Simulation summary

Calculations on Al2GaB2N5 (#44) with optPBE-vdW (remark: without LO-TO splitting) yield a highest Γ-point phonon frequency of 964 1/cm. With MACE-MPA-0 (machine-learned potential), we obtain for AlAuTe2 (#122) (remark: without LO-TO splitting) a highest Γ-point phonon frequency of 281 1/cm.